Computed values

Q: What does GGA-PBEsol give for Ti2TaSn (P4/mmm) (remark: without LO-TO splitting)?
A: The top optical phonon is 251 cm-1.

Task: estimate the PET-MAD-S 1.6 (machine-learned potential) result for ScZr5Zn4 (P4/mmm) (remark: doubtful: it relaxed to a cell whose proportions differ from the given one's by over 8%; without LO-TO splitting).
Answer: top optical phonon 190 cm-1

Q: What does GGA-PBEsol give for Ti2RhC (R-3m) (remark: without LO-TO splitting)?
A: The top optical phonon is 635 cm-1.

Q: What does SevenNet-l3i5 (machine-learned potential) give for Nb5Mo4Ru (P4/mmm) (remark: without LO-TO splitting)?
A: The top optical phonon is 209 cm-1.

Task: estimate the GGA-PBEsol result for Pd6AuSb2 (C2/m) (remark: without LO-TO splitting).
Answer: top optical phonon 201 cm-1

Q: What does GGA-PBEsol give for CaRuP (P4/nmm) (remark: without LO-TO splitting)?
A: The top optical phonon is 343 cm-1.

Task: estimate the GGA-PBEsol result for RbLiBr2 (Immm) (remark: without LO-TO splitting).
Answer: top optical phonon 371 cm-1

Q: What does PET-OMAD-S (machine-learned potential) give for Au2In3 (P63/mmc) (remark: without LO-TO splitting)?
A: The top optical phonon is 140 cm-1.

Task: estimate the MACE-MPA-0 (machine-learned potential) result for Ti2WCo3Ge3 (Amm2) (remark: without LO-TO splitting).
Answer: top optical phonon 301 cm-1

Q: What does GGA-PBEsol give for Pd4P (I41/a) (remark: without LO-TO splitting)?
A: The top optical phonon is 352 cm-1.

Task: estimate the SevenNet-l3i5 (machine-learned potential) result for YRuSn3 (I4mm) (remark: doubtful: it relaxed to a cell whose proportions differ from the given one's by over 8%; without LO-TO splitting).
Answer: top optical phonon 246 cm-1

Q: What does SevenNet-0 (machine-learned potential) give for Sr2MgZn (Fm-3m) (remark: without LO-TO splitting)?
A: The top optical phonon is 134 cm-1.

Task: estimate the PET-OMat-S (machine-learned potential) result for Ti5In6 (Immm) (remark: without LO-TO splitting).
Answer: top optical phonon 231 cm-1

Q: What does GGA-PBEsol give for CaNi2O5 (Pmmn) (remark: doubtful; without LO-TO splitting)?
A: The top optical phonon is 791 cm-1.

Q: What does SevenNet-l3i5 (machine-learned potential) give for Hf4AuSnN2 (P-6m2) (remark: without LO-TO splitting)?
A: The top optical phonon is 438 cm-1.

Q: What does PET-MAD-S 1.6+D3(BJ) (machine-learned potential) give for Sb6S4Te5 (Cm) (remark: without LO-TO splitting)?
A: The top optical phonon is 290 cm-1.

Q: What does GGA-PBEsol give for Sc3NiZn2 (P4/mmm) (remark: without LO-TO splitting)?
A: The top optical phonon is 256 cm-1.

Task: estimate the GGA-PBEsol result for Ir2CoZn (R3m) (remark: without LO-TO splitting).
Answer: top optical phonon 285 cm-1

Q: What does MACE-MPA-0+D3(BJ) (machine-learned potential) give for TiSiC2 (P3m1) (remark: without LO-TO splitting)?
A: The top optical phonon is 662 cm-1.

Q: What does EAM (force field) give for MgPtPd4 (Cmmm) (remark: without LO-TO splitting)?
A: The top optical phonon is 358 cm-1.

Task: estimate the PET-OMAD-S (machine-learned potential) result for LaPtBN (P4/nmm) (remark: without LO-TO splitting).
Answer: top optical phonon 1150 cm-1

Q: What does PET-OMAD-S (machine-learned potential) give for SrPb4Se5 (Immm) (remark: without LO-TO splitting)?
A: The top optical phonon is 154 cm-1.

Task: estimate the GGA-PBEsol result for CaLa4N4 (I4/m) (remark: without LO-TO splitting).
Answer: top optical phonon 420 cm-1

Task: estimate the MACE-MPA-0 (machine-learned potential) result for Ti2Ni2AlBi (I-42d) (remark: without LO-TO splitting).
Answer: top optical phonon 298 cm-1

Q: What does GGA-PBEsol give for LuTaO4 (lutetium orthotantalate) (C2/m) (remark: without LO-TO splitting)?
A: The top optical phonon is 856 cm-1.

Q: What does GGA-PBEsol give for YZrB4 (P6/mmm) (remark: without LO-TO splitting)?
A: The top optical phonon is 746 cm-1.

Task: estimate the PET-OMat-S (machine-learned potential) result for CoPt (P4/nmm) (remark: without LO-TO splitting).
Answer: top optical phonon 238 cm-1

Task: estimate the GGA-PBEsol result for AcAt3 (P63/m) (remark: without LO-TO splitting).
Answer: top optical phonon 90 cm-1

Q: What does PET-OMAD-S (machine-learned potential) give for NaGeP (P63mc) (remark: without LO-TO splitting)?
A: The top optical phonon is 363 cm-1.

Q: What does PET-MAD-S 1.6+D3(BJ) (machine-learned potential) give for Hf5S8Se2 (C2/m) (remark: without LO-TO splitting)?
A: The top optical phonon is 326 cm-1.

Task: estimate the GGA-PBEsol result for FePd6Zn5 (C2/m) (remark: without LO-TO splitting).
Answer: top optical phonon 231 cm-1

Q: What does GGA-PBEsol give for Nb2Ru3Al (P4/mmm) (remark: without LO-TO splitting)?
A: The top optical phonon is 350 cm-1.